DFT results

- trigonal ThH₂P₂O₆ (space group No. 164): r2SCAN+rVV10 shifted to the HSE06 gap refractive index in the long-wavelength limit 1.65, electronic dielectric constant 2.73, n at 589 nm 1.67, optical birefringence (λ → ∞) 0.056, birefringence at a wavelength of 589 nm 0.059, constringence 59